Simulation summary

Within optB88-vdW, a (0001)-oriented LiAg2 surface [P-3m1, no. 164] (13.7 Å thick film) is found to have a work function Φ of 4.30 eV.

a (10-10)-oriented CoNi2Si6 surface [P-3m1, no. 164] (6.5 Å thick film) was studied in PBE (remark: doubtful: it includes the strain energy of another functional's geometry), where its specific surface energy equals 1.58 J m-2.